When a neutral Ge-on-Si antisite (4-fold site) in Si2CGe (space group P63mc) (32-atom cell, from the pure elements) is calculated with PET-OMAD-S (machine-learned potential), the formation energy is 0.54 eV.
When Sn substituting for Al in LiAlS2 (space group P3m1) (1 in 9) is calculated with r2SCAN meta-GGA (remark: doubtful: it includes the strain energy of another functional's geometry), the substitution energy is 2.53 eV.